Computed values

- H-covered GaP(001)-2×2, neutral Bi atom on P's site, each dimer carrying one hydrogen atom, supercell area 1.18 nm²: r2SCAN+rVV10 mean length of the Bi atom's bonds to the host (in the top atomic layer (a threefold site next to one anion)) 2.71 Å, average Bi–host bond length for Bi in the third atomic layer 2.65 Å, ⟨d(Bi–host)⟩, layer 5 2.60 Å, mean length of the Bi atom's bonds to the host (in the seventh atomic layer) 2.61 Å, mean bismuth–host bond length in the ninth atomic layer 2.60 Å